DD-PBE0 on HSE06 geometries run on gallium arsenide, nitrogen-silicon pair (NAs–SiGa), charge 0, spin 1/2, about Cs symmetry, nucleus: Ga with 4 As at 2.45 to 2.48 Å, 7.59 Å from the atom with the most spin, mean of 2 alike (remark: this charge is never the stable one; probably depends on the cell's size; rough, as it's sensitive to the k-mesh; the isotropic part lacks core polarization) finished: Fermi contact term for ⁶⁹Ga = 148 MHz, axial hyperfine coupling constant b of ⁶⁹Ga (with A∥ = a + 2b) = 2.55 MHz
DFT (r2SCAN) run on hexagonal zirconium diboride (P6/mmm, #191), interstitial titanium (Ti_i) finished: q_Bader(Ti) = 0.80 e, local magnetic moment on Ti = 0 μ_B, defect relaxation volume = 24.4 Å^3, shortest titanium-zirconium distance = 1.93 Å, shortest titanium-boron distance = 2.12 Å
HSE06 ΔSCF run on SiO2 on Si(001) under 1.5% in-plane biaxial tension, Si atom (bonded to 4 O at 1.62 to 1.64 Å; 5.4 Å from the defect's centre; 4.0 Å into the amorphous SiO2 from the other interface) at interstitial H (charge +1; 4.7 Å into the amorphous SiO2 from the interface) in a stack (remark: atoms' shifts narrowly missed their lab check; one small model of the interface; the frozen core made Si's shifts 12% too large in test molecules) finished: XPS binding-energy shift of Si 2p from the same atom's defect-free value = 0.53 eV
LAK with a full core hole on r²SCAN geometries run on a-InGaZnO4 obtained at a quenching rate of 3 K ps⁻¹, O atom (neighbours Ga at 1.83 Å (which has 4 O), Zn at 2.01 Å (4 O), Zn at 2.05 Å (5 O), Zn at 2.30 Å (5 O)), quenched sample no. 8, free of defects, convolved with a 1 eV broadening function, energies calibrated on the observed peak of ZnO (remark: not checked against measurements; a learned potential made the glass) finished: O K-edge absorption cross section at the 1st of 4 peaks = 1.13 Mb, O K-edge XAS peak cross-section (peak 2 of 4) = 0.91 Mb, O K-edge absorption cross section at the 3rd of 4 peaks = 0.63 Mb, O K-edge absorption cross section at the 4th of 4 peaks = 0.58 Mb
r²SCAN+rVV10 run on substoichiometric polar Pca2_1 HfO2 with uncompensated oxygen vacancies occupying 3.12% of the O sublattice, (001) film, in-plane strain -2% (biaxial), Hf32O62 cell, uniform P → −P path via the tetragonal structure finished: cell volume per cation at the saddle point = 32.15 Å^3, theoretical bandgap (at the transition state) = 1.68 eV
LAK on r²SCAN geometries run on amorphous Ga-Zn-O with Ga:Zn = 1:2, Zn atom (with a share of the trapped electrons; neighbours O at 1.96, 2.06 and 2.15 Å; nearest metal Ga at 2.43 Å; 6.21 Å from the defect) at interstitial H (charge -1; as a hydroxyl; nearest metals Ga at 2.3 Å, Zn at 2.4 Å, Zn at 2.6 Å, Zn at 2.7 Å and Zn at 3.0 Å) (remark: such values missed their lab check; a learned potential made the glass; metals trap two of the electrons, and in HSE06 such forms are almost never as stable as charge +1; includes a lasting rearrangement of the glass) finished: C_Q (e²qQ/h) of ⁶⁷Zn = 26.5 MHz, EFG asymmetry parameter η = 0.51
RPBE//r²SCAN+rVV10 run on restructured form of adsorbate-free C54-TiSi2(001) after adsorbing 3.8 F per nm², reaction HF(g) → F(surface) + 1/2 H2(g), 1.57 nm^2 surface supercell (remark: not checked against measurements; a rebuilt layer, which a real surface needn't reach) finished: mean reaction energy between zero coverage and this coverage = -1.50 eV
PBEsol on HSE06 geometries run on HfO2 (Pca21), Ta on Hf's site next to interstitial H, charge -3, spin 1/2, about C1 symmetry, nucleus: O with 3 Hf at 2.10 to 2.24 Å and 1 Ta at 2.33 Å, 2.33 Å from the atom with the most spin (remark: the electron may be partly the host's own; the sign means little, as η is near 1) finished: nuclear quadrupole coupling constant of ¹⁷O = -1.20 MHz
PBEsol on HSE06 geometries run on Al2SiO5/GaN(0001), N dangling bond (backed by three Ga) with S in place of the N (charge +1; spin moment 1 μB; 0.6 Å into the GaN from the interface at the N face (000-1) of GaN; nearest its centre are S at 0.0 Å, Ga at 2.2 Å and Ga at 2.3 Å) in a stack (remark: atoms' shifts narrowly missed their lab check; one small model of the interface; its carriers may lie in a trap of the stack's own) finished: initial-state contribution to the defect-induced O 1s binding-energy shift of an atom 3.2 Å from the defect's center = -0.18 eV, initial-state contribution to the defect-induced N 1s binding-energy shift of an atom 3.2 Å from the defect's center = 0.37 eV, defect-induced initial-state N 1s binding-energy shift for one atom 3.3 Å from the defect center (3rd highest value among 3 site types at that distance) = 0.23 eV, defect-caused initial-state shift of the N 1s binding energy averaged over the 3 atoms 3.3 Å from the defect's center that form the 2nd highest-valued of 3 sorts there = 0.31 eV, defect-induced N 1s core-level binding energy shift (initial-state approximation, single atom at 3.3 Å from the defect centre, highest-valued of 3 groups there) = 1.35 eV, defect-induced initial-state Al 2p binding-energy shift for one atom 3.4 Å from the defect center (lower-valued of 2 site types at that distance) = 0.31 eV
DFT (r2SCAN) run on O segregated to the coincidence interface between Cu(111) and W(110), areal solute density 1/1.11 nm⁻², commensurate 10:8 surface cells, θ = 5.3°, ε(W) = -0.3%, -2.3% (remark: this method missed its lab check; an idealized interface, with no sites tried inside the W; the conductor would break within itself first) finished: Rice-Wang strengthening energy per solute atom (positive = strengthening, negative = embrittling), solute remaining on the W surface = -2.80 eV, segregation-induced change in ideal work of fracture per unit area, solute ending up on the W fracture surface = -0.41 J m⁻²
DFT (r2SCAN) run on near-interface Ga dangling bond (three N neighbours) with an extra F, Si3N4 on polar-face Al0.25Ga0.75N, site in Al0.25Ga0.75N, distance to interface 1 = 0.6 Å, Al0.25Ga0.75N(0001) metal face next to Si3N4 (remark: one site in one model; one charge is only metastable; the glass itself may hold the carrier; a lower structure may be missing; the passivant also bonds to other atoms; involves a charge at which the stack's own anions bond to each other; the carrier is trapped on other atoms nearby; the same calculation in HSE06 missed its lab check) finished: defect transition level (+2/+1) above EV of Al0.25Ga0.75N = -0.10 eV
HSE06 on r²SCAN geometries run on ZnO (P63mc) at a doping level of 2.6×10²¹ cm⁻³ (6.25% substitution of Zn by P), dopants neutral and periodically arranged, cell fixed at undoped r2SCAN, Wyckoff site symmetry m, no SOC (remark: not checked against measurements) finished: impurity scattering potential for electrons (rms matrix element times cell volume) at q = 0.60 Å⁻¹ and 1.05 eV from the conduction band edge = 200 eV Å³
dielectric-dependent range-separated hybrid r²SCAN run on substitutional CO on the S site in freestanding single-layer 1T-SnS2 (remark: a charge is only barely stable; such values missed their lab check) finished: E(1-/2-) - E_VBM = 3.55 eV, E_CBM - E(1-/2-) = 0.04 eV, ε(-1/-2) vs. vacuum = -4.48 eV
DD-RSH-CAM run on cristobalite-like germanium diselenide (I-42d, #122), palladium substituting for germanium (PdGe) finished: PL band width W(300 K) for hole capture by the -2 state = 0.33 eV
DFT (r2SCAN) run on MgZnO2 (Pmc21), Gd on Mg's site, an ordered alloy finished: nearest-neighbour Gd–O distance, charge state +1 = 2.16 Å, Gd off-site displacement, q = +1 = 0.08 Å
harmonic transition-state theory on r²SCAN+rVV10//rev-vdW-DF2 run on transfer of one hydrogen atom from SiH2I2* to the surface, leaving SiHI2*, on Ni/Si-terminated NiSi(111) at an initial coverage of 7.8 Ni* per nm², cell cross-section 1.16 nm^2 (remark: the same calculation in rev-vdW-DF2 missed its lab check on clean surfaces' barriers; the surface itself rearranges; an adsorbate has partly split; an adsorbed state may be short-lived; it may split as it lands; the path may rise further; only an estimate, as no saddle converged; further bonds break past the saddle) finished: log10 k_fwd (s⁻¹) at 200 °C = 10.8, log10 k_fwd (s⁻¹) at 300 °C = 11.2, log10 k_fwd (s⁻¹) at 400 °C = 11.5